DFT results

According to DFT-PBEsol, a ZrCuSn(11$\bar{2}$0) slab (P6$_3$mc) (6.6 Å film) has a work function of 4.3 eV.
According to DFT-HSE06, a slab model of the (101) surface of La$_3$Ti$_2$N$_6$ (about 8 Å thick (on the ordered crystal's own axes), with Zr for the outermost Ti) (remark: doubtful: this k-mesh is coarse for a metal) has a work function of 4.1 eV.
According to DFT-HSE06, a TiNb$_2$Cu(1 1 0) slab (P4mm) (9.2 Å film) has a work function of 4.4 eV.
According to BLYP, a Pt$_4$Si(1 0 0) slab (P4/nmm) (7.9 Å film) has a work function of 4.9 eV.
According to r2SCAN+D3(BJ)-ATM, an ordered RhIn$_{0.2}$Al$_{0.8}$(1 1 0) slab (P4/mmm) (8.4 Å film) has a work function of 4.7 eV.
At the HISS level, the (010) surface of Sc3NiZn2 (Cmmm) (13.7 Å film) shows a work function of 4.0 eV.
At the r2SCAN+D3(BJ)-ATM level, a Ca$_2$Mg$_5$Y(1 0 0) slab (I4/mmm) (5.3 Å film) shows a work function of 3.2 eV.
At the DFT-PBEsol level, an YScInN$_3$(1 0 0) slab (P4/nmm) (8.3 Å film) shows a work function of 3.7 eV.
According to DFT-PBEsol, the (10-10) surface of Sc6FeSe2 (P-62m) (12.7 Å film) has a work function of 3.2 eV.
At the DFT (LDA) level, a Pd$_3$Te$_2$(1 1 0) slab (Cmcm) (7.4 Å film) (remark: doubtful) shows a work function of 4.8 eV.
At the r2SCAN+D3(BJ)+SOC level, an YSc$_2$N(11$\bar{2}$0) slab (R$\bar{3}$m) (6.5 Å film) shows a work function of 3.1 eV.
According to HISS, an YB(1 0 0) slab (Cmcm) (5.3 Å film) has a work function of 3.7 eV.